Task: estimate the DFT-PBEsol result for the (100) surface of MgZnO2 [P-4m2, No. 115] (film thickness 11.3 Å).
Answer: γ_surf 1.22 J/m^2

Q: What does DFT-r2SCAN give for the (010) surface of NbVC [C2/m, No. 12] (film thickness 9.0 Å)?
A: The γ_surf is 3.07 J/m^2.

Task: estimate the MS1 result for the (001) surface of RbNaZnS2 [C2/c, No. 15] (film thickness 10.6 Å) (remark: doubtful: it includes the strain energy of another functional's geometry).
Answer: γ_surf 0.28 J/m^2

Q: What does DFT-HSE06 give for the (010) surface of Ti2NiAs [P2_1/m, No. 11] (film thickness 7.1 Å) (remark: doubtful: it includes the strain energy of another functional's geometry)?
A: The γ_surf is 2.05 J/m^2.

Task: estimate the DFT-r2SCAN result for the (010) surface of NaLiTe [Pnma, No. 62] (film thickness 9.1 Å).
Answer: γ_surf 0.44 J/m^2

Task: estimate the HISS result for the (10-10) surface of CaNi2Ga [P6_3/mmc, No. 194] (film thickness 7.1 Å) (remark: doubtful: it includes the strain energy of another functional's geometry).
Answer: γ_surf 1.48 J/m^2

Q: What does DFT-r2SCAN give for the (010) surface of ScGaN2 [C2/m, No. 12] (film thickness 4.6 Å) (remark: doubtful: the cell's symmetry or starting geometry may have kept it from a lower structure)?
A: The γ_surf is 2.75 J/m^2.

Task: estimate the DFT-PBEsol result for the (11-20) surface of Ti3CoS6 [R-3, No. 148] (film thickness 8.6 Å).
Answer: γ_surf 0.81 J/m^2

Q: What does r2SCAN+rVV10 give for the (100) surface of Sr2In2O5 [C2/m, No. 12] (film thickness 14.4 Å)?
A: The γ_surf is 0.84 J/m^2.

Q: What does DFT-HSE06 give for the (110) surface of Fr2NiCl6 [Fm-3m, No. 225] (film thickness 14.5 Å)?
A: The γ_surf is 0.10 J/m^2.

Q: What does DFT (LDA) give for the (010) surface of Sn6SSe5 [C2/m, No. 12] (film thickness 18.9 Å) (remark: doubtful: it includes the strain energy of another functional's geometry)?
A: The γ_surf is 0.51 J/m^2.

Q: What does DFT-HSE06 give for the (100) surface of IrPt4Pd3 [I4/mmm, No. 139] (film thickness 5.8 Å) (remark: doubtful: it includes the strain energy of another functional's geometry)?
A: The γ_surf is 2.02 J/m^2.

Task: estimate the r2SCAN+SOC result for the (100) surface of BaAg2SnS2Se2 [C2, No. 5] (film thickness 8.2 Å) (remark: doubtful: it includes the strain energy of another functional's geometry).
Answer: γ_surf 0.29 J/m^2

Task: estimate the TM result for the (11-20) surface of Zn2WMoN4 [P-6m2, No. 187] (film thickness 4.3 Å) (remark: doubtful: it includes the strain energy of another functional's geometry).
Answer: γ_surf 2.86 J/m^2

Q: What does DFT-r2SCAN give for the (10-10) surface of Cu2SnBi [P-3m1, No. 164] (film thickness 7.3 Å)?
A: The γ_surf is 0.54 J/m^2.

Task: estimate the SG4 result for the (100) surface of ScNiC2 [P4/nmm, No. 129] (film thickness 5.0 Å) (remark: doubtful: it includes the strain energy of another functional's geometry).
Answer: γ_surf 2.27 J/m^2

Task: estimate the DFT-r2SCAN result for the (001) surface of YAgSSe [P2_1, No. 4] (film thickness 13.0 Å).
Answer: γ_surf 0.56 J/m^2

Task: estimate the DFT-PBEsol result for the (101) surface of TaMoN [P4/nmm, No. 129] (film thickness 8.6 Å).
Answer: γ_surf 3.53 J/m^2

Task: estimate the PET-OMat-S (machine-learned potential) result for the (110) surface of TaW2Mo [F-43m, No. 216] (film thickness 4.5 Å).
Answer: γ_surf 2.82 J/m^2

Task: estimate the DFT-HSE06 result for the (001) surface of HgP2 [P4_32_12, No. 96] (film thickness 19.6 Å).
Answer: γ_surf 0.35 J/m^2

Q: What does DFT-r2SCAN give for the (110) surface of Sc4Ru3Si [P4/mmm, No. 123] (film thickness 9.1 Å)?
A: The γ_surf is 1.91 J/m^2.

Task: estimate the SG4 result for the (110) surface of TiVCrMn [P4mm, No. 99] (film thickness 10.2 Å) (remark: doubtful: it includes the strain energy of another functional's geometry).
Answer: γ_surf 3.02 J/m^2

Task: estimate the SevenNet-0 (machine-learned potential) result for the (110) surface of La3IrAu [Cmcm, No. 63] (film thickness 11.9 Å).
Answer: γ_surf 0.61 J/m^2

Q: What does DFT-HSE06 give for the (010) surface of FeCo6Ga3 [P2_1/m, No. 11] (film thickness 4.0 Å) (remark: doubtful: it includes the strain energy of another functional's geometry)?
A: The γ_surf is 1.43 J/m^2.

Task: estimate the vdW-DF-C09 result for the (10-10) surface of Mg3Ir2PtIn3 [P-62m, No. 189] (film thickness 19.7 Å) (remark: doubtful: it includes the strain energy of another functional's geometry).
Answer: γ_surf 1.54 J/m^2

Q: What does PET-MAD-S 1.6 (machine-learned potential) give for the (100) surface of BaPd2Sn2 [P4/nmm] (7.1 Å film)?
A: The γ_surf is 0.80 J/m^2.

Q: What does vdW-DF3-opt2 give for the (001) surface of Ca4Ir [I41/amd] (4.0 Å film) (remark: doubtful: it includes the strain energy of another functional's geometry)?
A: The γ_surf is 0.52 J/m^2.

Task: estimate the WC result for the (111) surface of Na [Im-3m, No. 229] (film thickness 14.5 Å) (remark: doubtful: it includes the strain energy of another functional's geometry).
Answer: γ_surf 0.27 J/m^2
When Na (Im-3m) is measured, the mean surface energy is 0.28 J/m².

Task: estimate the DFT-HSE06 result for the (100) surface of Fe4ZnGa [C2/m, No. 12] (film thickness 7.0 Å) (remark: doubtful: it includes the strain energy of another functional's geometry).
Answer: γ_surf 1.96 J/m^2

Task: estimate the DFT-HSE06 result for the (100) surface of Ca2Pd3Sb2 [C2/m, No. 12] (film thickness 14.9 Å) (remark: doubtful: it includes the strain energy of another functional's geometry).
Answer: γ_surf 0.74 J/m^2

Q: What does r2SCAN+SOC give for the (11-20) surface of BaLaZn2Si2 [P-3m1, No. 164] (film thickness 6.4 Å)?
A: The γ_surf is 1.09 J/m^2.

Task: estimate the DFT-HSE06 result for the (110) surface of Mg4Cu5Zn [P4/mmm, No. 123] (film thickness 6.5 Å) (remark: doubtful: it includes the strain energy of another functional's geometry).
Answer: γ_surf 1.03 J/m^2